First-principles data

| Compound | Symmetry | Functional | Result |
|---|---|---|---|
| Sr3Mg4Ga4 | Immm | r²SCAN | ρλ along the worst axis 52.0 ×10⁻¹⁶ Ω m² |
| YNi4Ge | Cmmm | r²SCAN | reflectivity for light of wavelength 450 nm 51 %; reflectivity for light of wavelength 550 nm 60 %; reflectivity for light of wavelength 633 nm 63 %; reflectivity for light of wavelength 650 nm 63 % |
| CsCaHF2 | P4/mmm | r²SCAN | effective mass of holes in the a–b plane 1.2 m_0; hole effective mass along the c axis 0.69 m_0 |
| Ag2TaF8 | C2/m | r2SCAN+rVV10 | EFG tensor eigenvalue Vzz for Ag 8.05 ×10²¹ V/m²; quadrupole asymmetry parameter for silver 0.87; EFG tensor eigenvalue Vzz for Ta 9.80 ×10²¹ V/m²; quadrupole asymmetry parameter for tantalum 0.24; absolute value of eQV_zz/h at the tantalum nucleus 751 MHz; max. NQR freq. (Ta) 160 MHz |